DFT results

[rev-vdW-DF2] the reaction AlHCl2* → AlCl2* + H* on Al/Ir-terminated IrAl(110) (remark: this method missed its lab check): transition-state energy referenced to the vapor-phase reactant = -2.86 eV
[r2SCAN-D4//ωB97X-D3(BJ)] oxidative addition MoI4(g) + HCl(g) → MoHClI4(g) (remark: the same calculation in ωB97M-V missed its lab check on transition metals' reaction enthalpies): Δ_rH(298 K) = 79.3 kJ mol⁻¹
[B2GP-PLYP-D3(BJ)//ωB97X-D3(BJ)] formation of the ReO3⁺/OH⁻ ion pair in electron collisions with free ReO3(OH) molecules (remark: not checked against measurements): reaction threshold energy from thermochemistry at 0 K = 13.18 eV
[r2SCAN+rVV10] free-standing (001) slab of polar orthorhombic (Pca21) HfO2 with 6 cation layers, polar axis along c, under -3% biaxial strain, clean surfaces labeled by the as-cut polarization (remark: not checked against measurements; the film left that phase as it relaxed, and what it became depends on the search): excess stress per surface in the direction of the 4.86 Å cell edge (positive values tensile) = 7.90 N/m, excess stress per surface transverse to the 4.86 Å cell edge (positive values tensile) = 13.80 N/m, magnitude of the shear component of the excess stress per face along the 4.86 Å axis = 1.60 N/m
[HSE06 ΔSCF on r2SCAN geometries] low-density a-InGaZnO4 (ρ = 5.24 g/cm³), In atom (with a share of the trapped electrons; neighbours O at 2.12, 2.14, 2.39 and 2.43 Å; nearest metal Ga at 2.64 Å; 1.92 Å from the defect) at an O vacancy (charge 0; the missing O was bonded to 1 In, 1 Ga and 2 Zn; nearest metals Ga at 1.5 Å, In at 1.9 Å, Zn at 2.4 Å, Zn at 2.5 Å and Zn at 3.6 Å) (remark: not checked against measurements; a learned potential made the glass): In 3d binding energy relative to the average for indium in the defect-free film = 0.01 eV
[a collision-limit estimate on ωB97M(2)//PBE0-D3(BJ)] gas-phase reaction GeF2(OH)2 → GeF(OH)2 + F (remark: not checked against measurements): upper-limit estimate of log10(k_∞ / s⁻¹) at T = 200 °C = -41.0, upper-limit estimate of log10(k_∞ / s⁻¹) at T = 300 °C = -30.8, upper-limit estimate of log10(k_∞ / s⁻¹) at T = 400 °C = -23.7
[ωB97M-V//ωB97X-D3(BJ)] gas-phase electron-impact dissociative ionization FeOBr2 + e⁻ → Br⁺ + FeOBr + 2e⁻ (remark: not checked against measurements; the double hybrid and the other functionals disagree): reaction threshold energy from thermochemistry at 0 K = 13.24 eV
[LAK on r2SCAN geometries] non-crystalline Ga-Zn oxide of metal composition Ga:Zn = 5:1, O atom (bonded to 3 Ga; 2.77 Å from the defect) at interstitial H (charge -1; as H on metal; nearest metals Ga at 1.7 Å, Ga at 2.0 Å, Ga at 2.2 Å, Ga at 2.7 Å and Ga at 2.9 Å) (remark: such values missed their lab check; a learned potential made the glass; usually not the lowest form at this charge): ¹⁷O quadrupolar coupling constant C_Q = 5.80 MHz